Calculated properties

With LMBJ, we obtain for LaIn2BiTe2S2 (P2/m) (remark: doubtful) a hole effective mass (harmonic mean over directions) of 0.080 mₑ.